Computed values

Task: estimate the ωB97M-V/SMD//B3LYP-D4 result for the first intermediate in the aqueous cleavage of the Si-O bond of Si(OH)3-OAl(OH)2(H2O) (a cluster model of a silicate of Al) by HF (3 further explicit waters, etchant at 1 mol/L, associative path; at this point: adduct).
Answer: Si-O WBO (bond to leaving group) 0.72, IAO partial charge of the central Si 1.90 e, IAO-derived partial atomic charge on the O being displaced -1.07 e and Si-F Wiberg bond order (new bond) 0.41

Task: estimate the ωB97M-V/SMD//B3LYP-D4 result for the second transition state in the aqueous cleavage of the Si-O bond of Si(OH)3-OSiH3 (a cluster model of SiO2) by water (helped by NH4⁺) (3 further explicit waters, etchant at 1 mol/L, associative path; at this point: H transfer).
Answer: Si-O WBO (bond to leaving group) 0.42, IAO partial charge of the central Si 1.87 e and IAO-derived partial atomic charge on the O being displaced -0.91 e

Q: What does ωB97M-V/SMD//B3LYP-D4 give for the intermediate in the aqueous cleavage of the Si-O bond of Si(OH)3-OSiH3 (a cluster model of SiO2) by HO2⁻ (keeping its O-O bond) (3 further explicit waters, etchant at 1 mol/L, associative path; at this point: adduct)?
A: The Si-O WBO (bond to leaving group) is 0.57, the IAO partial charge of the central Si is 1.85 e and the IAO-derived partial atomic charge on the O being displaced is -1.04 e.

Q: What does ωB97M-V/SMD//B3LYP-D4 give for the first intermediate in the aqueous cleavage of the Si-O bond of Si(NH2)(OH)2-OSiH3 (a cluster model of silicon oxynitride) by HF2⁻ (3 further explicit waters, etchant at 1 mol/L, associative path; at this point: adduct)?
A: The Si-O WBO (bond to leaving group) is 0.66, the IAO partial charge of the central Si is 1.89 e, the IAO-derived partial atomic charge on the O being displaced is -1.03 e and the Si-F Wiberg bond order (new bond) is 0.50.

Task: estimate the ωB97M-V/SMD//B3LYP-D4 result for the first transition state in the aqueous cleavage of the Si-O bond of SiF3-OSi(OH)3 (a cluster model of SiO2) by HF2⁻ with NH4⁺ (3 further explicit waters, etchant at 1 mol/L, its parts already together, associative path; at this point: Si-F forms and H transfer).
Answer: Si-O WBO (bond to leaving group) 0.77, IAO partial charge of the central Si 2.10 e, IAO-derived partial atomic charge on the O being displaced -1.02 e and WBI of the forming Si–F bond 0.17

Task: estimate the ωB97M-V/SMD//B3LYP-D4 result for the fourth transition state in the aqueous cleavage of the Si-O bond of Si(OH)3-OGe(OH)3 (a cluster model of SiGe's oxide) by water (helped by H3PO4) (3 further explicit waters, etchant at 1 mol/L, associative path; at this point: Si-O breaks).
Answer: Si-O WBO (bond to leaving group) 0.22, IAO partial charge of the central Si 1.89 e and IAO-derived partial atomic charge on the O being displaced -0.82 e

Q: What does ωB97M-V/SMD//B3LYP-D4 give for the second transition state in the aqueous cleavage of the Si-O bond of Si(OSiH3)3-OH (a cluster model of SiO2) by H2F3⁻ (3 further explicit waters, etchant at 1 mol/L, associative path; at this point: Si-O breaks)?
A: The Si-O WBO (bond to leaving group) is 0.20, the IAO partial charge of the central Si is 1.95 e and the IAO-derived partial atomic charge on the O being displaced is -0.75 e.

Task: estimate the ωB97M-V/SMD//B3LYP-D4 result for the third intermediate in the aqueous cleavage of the Si-O bond of Si(OSiH3)(OH)2-OSiH3 (a cluster model of SiO2) by water (helped by acetic acid) (3 further explicit waters, etchant at 1 mol/L, associative path; at this point: adduct).
Answer: Si-O WBO (bond to leaving group) 0.38, IAO partial charge of the central Si 1.88 e and IAO-derived partial atomic charge on the O being displaced -0.84 e

Q: What does ωB97M-V/SMD//B3LYP-D4 give for the third transition state in the aqueous cleavage of the Si-O bond of SiF2-O in the ring SiF2O(SiH2O)4 (a cluster model of SiO2) by HF2⁻ (3 further explicit waters, etchant at 1 mol/L, associative path; at this point: H transfer)?
A: The Si-O WBO (bond to leaving group) is 0.42, the IAO partial charge of the central Si is 1.95 e and the IAO-derived partial atomic charge on the O being displaced is -0.90 e.

Q: What does ωB97M-V/SMD//B3LYP-D4 give for the second intermediate in the aqueous cleavage of the Si-O bond of Si(OSiH3)(OH)F-OSiH3 (a cluster model of SiO2) by water (helped by H3PO4) (3 further explicit waters, etchant at 1 mol/L, associative path; at this point: adduct)?
A: The Si-O WBO (bond to leaving group) is 0.50, the IAO partial charge of the central Si is 1.91 e and the IAO-derived partial atomic charge on the O being displaced is -0.99 e.

Task: estimate the ωB97M-V/SMD//B3LYP-D4 result for the first intermediate in the aqueous cleavage of the Si-O bond of Si(OSiH3)2(OH)-OSiH3 (a cluster model of SiO2) by water (3 further explicit waters, in pure water, associative path; at this point: adduct).
Answer: Si-O WBO (bond to leaving group) 0.68, IAO partial charge of the central Si 1.87 e and IAO-derived partial atomic charge on the O being displaced -1.02 e

Task: estimate the ωB97M-V/SMD//B3LYP-D4 result for the first transition state in the aqueous cleavage of the Si-O bond of Si(OSiH3)2(NH2)-OSiH3 (a cluster model of silicon oxynitride) by H3PO4 (3 further explicit waters, etchant at 1 mol/L, associative path; at this point: Si-O forms and H transfer).
Answer: Si-O WBO (bond to leaving group) 0.75, IAO partial charge of the central Si 1.90 e, IAO-derived partial atomic charge on the O being displaced -1.00 e and WBI of the forming Si–O bond 0.23

Task: estimate the ωB97M-V/SMD//B3LYP-D4 result for the second intermediate in the aqueous cleavage of the Si-O bond of Si(OH)3-OHf(OH)3 (a cluster model of a silicate of Hf) by HF with H3O⁺ (3 further explicit waters, etchant at 1 mol/L, its parts already together, associative path; at this point: adduct).
Answer: Si-O WBO (bond to leaving group) 0.44, IAO partial charge of the central Si 1.93 e, IAO-derived partial atomic charge on the O being displaced -0.81 e and Si-F Wiberg bond order (new bond) 0.51

Q: What does ωB97M-V/SMD//B3LYP-D4 give for the second transition state in the aqueous cleavage of the Si-O bond of Si(CH3)2(CH2OC(O)(C(CH3)(=CH2)))-OCH3 by OH⁻ (3 further explicit waters, etchant at 1 mol/L, associative path; at this point: Si-O breaks)?
A: The Si-O WBO (bond to leaving group) is 0.16, the IAO partial charge of the central Si is 1.52 e and the IAO-derived partial atomic charge on the O being displaced is -0.72 e.

Q: What does ωB97M-V/SMD//B3LYP-D4 give for the first intermediate in the aqueous cleavage of the Si-O bond of Si(OH)3-OH by two HF (3 further explicit waters, etchant at 1 mol/L, its parts already together, associative path; at this point: adduct)?
A: The Si-O WBO (bond to leaving group) is 0.67, the IAO partial charge of the central Si is 1.92 e, the IAO-derived partial atomic charge on the O being displaced is -0.88 e and the Si-F Wiberg bond order (new bond) is 0.48.

Q: What does ωB97M-V/SMD//B3LYP-D4 give for the first transition state in the aqueous cleavage of the Si-O bond of Si(OH)3-OGe(OH)3 (a cluster model of SiGe's oxide) by HF (3 further explicit waters, etchant at 1 mol/L, associative path; at this point: Si-F forms and H transfer)?
A: The Si-O WBO (bond to leaving group) is 0.69, the IAO partial charge of the central Si is 1.91 e, the IAO-derived partial atomic charge on the O being displaced is -0.97 e and the WBI of the forming Si–F bond is 0.22.

Task: estimate the ωB97M-V/SMD//B3LYP-D4 result for the second transition state in the aqueous cleavage of the Si-O bond of Si(OH)F2-OSiH3 (a cluster model of SiO2) by HO2⁻ (keeping its O-O bond) (3 further explicit waters, etchant at 1 mol/L, associative path; at this point: Si-O forms).
Answer: Si-O WBO (bond to leaving group) 0.64, IAO partial charge of the central Si 1.92 e, IAO-derived partial atomic charge on the O being displaced -1.03 e and WBI of the forming Si–O bond 0.14

Task: estimate the ωB97M-V/SMD//B3LYP-D4 result for the third transition state in the aqueous cleavage of the Si-O bond of Si(OSiH3)(OH)2-OSiH3 (a cluster model of SiO2) by acetic acid (3 further explicit waters, etchant at 1 mol/L, associative path; at this point: Si-O breaks).
Answer: Si-O WBO (bond to leaving group) 0.18, IAO partial charge of the central Si 1.90 e and IAO-derived partial atomic charge on the O being displaced -0.87 e

Task: estimate the ωB97M-V/SMD//B3LYP-D4 result for the second intermediate in the aqueous cleavage of the Si-O bond of SiF3-OSiH3 (a cluster model of SiO2) by water (helped by H2PO4⁻) (3 further explicit waters, etchant at 1 mol/L, associative path; at this point: adduct).
Answer: Si-O WBO (bond to leaving group) 0.65, IAO partial charge of the central Si 2.00 e and IAO-derived partial atomic charge on the O being displaced -1.01 e

Q: What does ωB97M-V/SMD//B3LYP-D4 give for the second intermediate in the aqueous cleavage of the Si-O bond of SiH2(OH)-OSiH3 (a cluster model of hydrogen silsesquioxane) by HF (3 further explicit waters, etchant at 1 mol/L, associative path; at this point: adduct)?
A: The Si-O WBO (bond to leaving group) is 0.30, the IAO partial charge of the central Si is 1.42 e, the IAO-derived partial atomic charge on the O being displaced is -0.86 e and the Si-F Wiberg bond order (new bond) is 0.52.

Task: estimate the ωB97M-V/SMD//B3LYP-D4 result for the intermediate in the aqueous cleavage of the Si-O bond of Si(CH3)(OH)2-OSiH3 (a cluster model of a low-k organosilicate) by H3PO4 (3 further explicit waters, etchant at 1 mol/L, associative path; at this point: adduct).
Answer: Si-O WBO (bond to leaving group) 0.58, IAO partial charge of the central Si 1.78 e and IAO-derived partial atomic charge on the O being displaced -1.04 e

Task: estimate the ωB97M-V/SMD//B3LYP-D4 result for TS2 for Si–O cleavage in Si(OH)F2-OSiH3 (SiO2 cluster model) by F⁻ in water (2 further explicit waters, etchant at 1 mol/L, associative path; at this point: Si-O forms).
Answer: Si-O WBO (bond to leaving group) 0.63, IAO partial charge of the central Si 1.96 e, IAO-derived partial atomic charge on the O being displaced -1.03 e and WBI of the forming Si–O bond 0.14

Task: estimate the ωB97M-V/SMD//B3LYP-D4 result for the second transition state in the aqueous cleavage of the Si-O bond of Si(CH3)3-OSi(OH)3 (a cluster model of a silylated oxide or low-k film) by NH2O⁻ (3 further explicit waters, etchant at 1 mol/L, associative path; at this point: Si-O breaks).
Answer: Si-O WBO (bond to leaving group) 0.22, IAO partial charge of the central Si 1.52 e and IAO-derived partial atomic charge on the O being displaced -1.05 e

Task: estimate the ωB97M-V/SMD//B3LYP-D4 result for the first transition state in the aqueous cleavage of the Si-O bond of Si(OH)3-OSi(OH)3 (a cluster model of SiO2) by water (helped by HF) (3 further explicit waters, etchant at 1 mol/L, associative path; at this point: Si-O forms and 2 H transfers).
Answer: Si-O WBO (bond to leaving group) 0.64, IAO partial charge of the central Si 1.88 e, IAO-derived partial atomic charge on the O being displaced -1.03 e and WBI of the forming Si–O bond 0.45

Task: estimate the ωB97M-V/SMD//B3LYP-D4 result for the first transition state in the aqueous cleavage of the Si-O bond of Si(OSiH3)F2-OSiH3 (a cluster model of SiO2) by acid hydrolysis with H3O⁺ (3 further explicit waters, etchant at 1 mol/L, associative path; at this point: Si-O forms).
Answer: Si-O WBO (bond to leaving group) 0.75, IAO partial charge of the central Si 2.01 e, IAO-derived partial atomic charge on the O being displaced -1.01 e and WBI of the forming Si–O bond 0.20

Q: What does ωB97M-V/SMD//B3LYP-D4 give for the second intermediate in the aqueous cleavage of the Si-O bond of Si(OH)-O at a corner of the prism Si6O9, on the edge between its two triangles, whose other corners bear H (a cluster model of SiO2) by HF2⁻ (3 further explicit waters, etchant at 1 mol/L, associative path; at this point: adduct)?
A: The Si-O WBO (bond to leaving group) is 0.44, the IAO partial charge of the central Si is 1.87 e and the IAO-derived partial atomic charge on the O being displaced is -0.97 e.

Q: What does ωB97M-V/SMD//B3LYP-D4 give for TS3 (aqueous Si–O cleavage by H2PO4⁻, SiF3-OSi(OH)3 cluster model of SiO2) (3 further explicit waters, etchant at 1 mol/L, associative path; at this point: H transfer)?
A: The Si-O WBO (bond to leaving group) is 0.57, the IAO partial charge of the central Si is 1.93 e and the IAO-derived partial atomic charge on the O being displaced is -1.04 e.

Task: estimate the ωB97M-V/SMD//B3LYP-D4 result for the second transition state (TS2) on the pathway in which OH⁻ attacks SiF3-OSiH3 (a cluster representing SiO2) in water and breaks its Si–O bond (3 further explicit waters, etchant at 1 mol/L, associative path; at this point: Si-O forms).
Answer: Si-O WBO (bond to leaving group) 0.64, IAO partial charge of the central Si 1.98 e, IAO-derived partial atomic charge on the O being displaced -1.03 e and WBI of the forming Si–O bond 0.09

Task: estimate the ωB97M-V/SMD//B3LYP-D4 result for the second transition state (TS2) on the pathway in which HF2⁻ attacks Si(OH)3-OSiH3 (a cluster representing SiO2) in water and breaks its Si–O bond (3 further explicit waters, etchant at 1 mol/L, associative path; at this point: Si-O breaks and H transfer).
Answer: Si-O WBO (bond to leaving group) 0.21, IAO partial charge of the central Si 1.95 e and IAO-derived partial atomic charge on the O being displaced -0.89 e

Q: What does ωB97M-V/SMD//B3LYP-D4 give for the third intermediate in the aqueous cleavage of the Si-O bond of SiF3-OGe(OH)3 (a cluster model of SiGe's oxide) by H3PO4 (3 further explicit waters, etchant at 1 mol/L, associative path; at this point: adduct)?
A: The Si-O WBO (bond to leaving group) is 0.41, the IAO partial charge of the central Si is 1.97 e and the IAO-derived partial atomic charge on the O being displaced is -0.80 e.

Q: What does ωB97M-V/SMD//B3LYP-D4 give for the second transition state in the aqueous cleavage of the Si-O bond of Si(OH)3-OSi(OH)3 (a cluster model of SiO2) by H2O2 (keeping its O-O bond) (3 further explicit waters, etchant at 1 mol/L, associative path; at this point: H transfer)?
A: The Si-O WBO (bond to leaving group) is 0.42, the IAO partial charge of the central Si is 1.87 e and the IAO-derived partial atomic charge on the O being displaced is -0.92 e.

Task: estimate the ωB97M-V/SMD//B3LYP-D4 result for the intermediate in the aqueous cleavage of the Si-O bond of Si(CH3)(OH)2-OSiH3 (a cluster model of a low-k organosilicate) by water (helped by ethylenediamine) (3 further explicit waters, etchant at 1 mol/L, associative path; at this point: adduct).
Answer: Si-O WBO (bond to leaving group) 0.52, IAO partial charge of the central Si 1.75 e and IAO-derived partial atomic charge on the O being displaced -1.05 e